r²SCAN predicts that substitutional tantalum on the gallium site in zinc-blende gallium(III) phosphide (F-43m) (neutral defect with 2 unpaired electrons) has a radial distance R of the 4 nearest P atoms from Ta of 2.42 angstrom and a k_stretch(Ta–P) for the 4 nearest P atoms of 10.1 eV/Å². HSE predicts that substitutional tantalum on the boron site in cubic boron phosphide (q = +2, with off-site relaxation of the tantalum atom) (remark: from a small supercell, whose images affect the defect strongly) has a length of each of the 3 shortest Ta–P contacts, counting neighbors of Ta and of its unrelaxed position of 2.27 angstrom, a Ta–P bond-stretching force constant k (3 closest P among the neighbours of Ta and of its original site) of 20.2 eV/Å², a length of each of the 3 shortest Ta–B contacts, counting neighbors of Ta and of its unrelaxed position of 2.55 angstrom, a Ta–B bond-stretching force constant k (3 closest B among the neighbours of Ta and of its original site) of 2.4 eV/Å², a tantalum–phosphorus separation for the 4th closest P in the combined coordination environment of Ta and its unrelaxed site of 2.66 angstrom and a Ta–P bond-stretching force constant (4th closest P atom among the neighbours of Ta and of its original site) of 4.1 eV/Å².